Zr6O2N (P-31m, trigonal) | DFT (r2SCAN) | surface energy for the energetically favored orientation and termination: 1.46 J m⁻² | Φ (lowest-energy face, lowest-energy termination): 4.06 eV